Simulation summary

ordered W₀.₅Mo₀.₅S₂, free-standing 2D crystal, +1% biaxial strain in its plane; DFT (PBEsol); mean NN distance 2.400 Å; height difference Δz between the highest and lowest atoms 3.105 Å; shortest W–neighbor distance in the first coordination shell 2.397 Å; d_max from W to its first coordination shell 2.404 Å
trigonal lutetium scandium oxide (P3m1), on the lattice of LaScO3; DFT (PBEsol); mean NN distance 2.188 Å; average distance from the Lu site to its 6 nearest neighbors 2.349 Å
Ni2GaAs (Pmn21), +2% uniaxial strain along [010], other dimensions held; DFT (PBE); mean NN distance 2.383 Å; shortest Ni–neighbor distance in the first coordination shell 2.342 Å; d_max from Ni to its first coordination shell 3.018 Å
orthorhombic ordered Si₀.₅Ge₀.₅ (Pmm2), +3% biaxial strain in the (001) plane, other dimensions held; DFT-LDA; mean NN distance 2.416 Å; shortest Ge–neighbor distance in the first coordination shell 2.427 Å; d_max from Ge to its first coordination shell 2.478 Å
La2PdAuSi4 (Amm2), on the lattice of La2PdCoSi4; DFT (PBEsol); mean NN distance 2.590 Å; average distance from the Au site to its 6 nearest neighbors 2.509 Å
hexagonal germanium oxide (P6₂22), on the lattice of TiO2; DFT (PBEsol); mean NN distance 1.806 Å; average distance from the Ge site to its 4 nearest neighbors 1.806 Å
tetragonal Pb₂CuTeO₆ (I4/m), +2% biaxial strain in the (001) plane, other dimensions held; r2SCAN meta-GGA; mean NN distance 2.108 Å; shortest O–neighbor distance in the first coordination shell 1.930 Å; d_max from O to its first coordination shell 2.015 Å
trigonal CdGe₂I₆ (P3̄m1), +2.25% shear strain between [11-20] and [1-100]; rev-vdW-DF2; mean NN distance 3.007 Å; shortest Cd–neighbor distance in the first coordination shell 2.993 Å; d_max from Cd to its first coordination shell 3.023 Å